DFT results

[DFT-r2SCAN] tetragonal Ga5Fe [I4/mcm, no. 140], aluminum at the iron position, substituted fraction x = 1/8: a-axis lattice constant = 6.359 angstrom, lattice parameter c = 9.631 angstrom, doped-site bond distance d_avg, averaged over the 10 nearest neighbours = 2.695 angstrom, relative change in mean atomic volume = 1.693 %
[OFR2] hexagonal PtRu5 (11-20) surface [P-6m2, no. 187], 8.1 Å thick (remark: doubtful: it includes the strain energy of another functional's geometry): surface energy γ = 3.36 J/m²
[DFT (LDA)] Nb2Rh [I4/mcm]: density of electronic states g(E) within roughly 0.2 eV on either side of the Fermi level = 0.841 states/eV per atom
[rev-vdW-DF2] orthorhombic Ni4TiHf2Si4 [Immm, no. 71], cobalt at the nickel position, substituted fraction x = 1/12 (remark: doubtful: it includes the strain energy of another functional's geometry): substitution energy E_sub = 0.07 eV
[PET-OMat-S (machine-learned potential)] monoclinic NbTa3Ti4C8 [C2/m, no. 12]: enthalpy of formation = -0.80 eV/atom
[rigid-ion Morse (force field)] Ruddlesden-Popper Fe2Sr3O6 (101) surface, 3.7 Å thick (remark: not the ground state): surface energy γ = 1.19 J/m²
[DFT-PBEsol] triclinic HgSn2Pb3Se6 [P-1, no. 2], antimony at the lead position (site 2 of 2), substituted fraction x = 1/9: a-axis lattice constant = 4.216 angstrom, length of lattice vector b = 8.407 angstrom, lattice parameter c = 9.498 angstrom, doped-site bond distance d_avg, averaged over the 6 nearest neighbours = 2.907 angstrom, relative change in mean atomic volume = -0.332 %
[DFT-r2SCAN] tetragonal InFe2Hf3 (101) surface [P4/mmm, no. 123], 11.7 Å thick: surface energy γ = 2.12 J/m²
[DFT-HSE06] orthorhombic NiCo3SiGe (100) surface [Pmn21, no. 31], 7.4 Å thick: calculated band-gap energy = 0.00 eV
[DFT-HSE06] AgNiPt2, (11-20) slab, roughly 8 Å in thickness, outermost Ag sites occupied by Cu: total magnetic moment per atom = 0.49 μ_B/atom
[DFT-r2SCAN] Ni2Sn2Sb [P21/m]: enthalpy of formation = -0.06 eV/atom
[rev-vdW-DF2] hexagonal Mo2TaZrS8 [P-6m2, no. 187], neutral sulfur vacancy (site 3 of 4), 36 atoms/cell (remark: doubtful: the cells may differ in a second way, such as a distortion that only some of them made, so their differences needn't come from the stated change): density of electronic states g(E) within roughly 0.4 eV on either side of the Fermi level = 0.378 states/eV per atom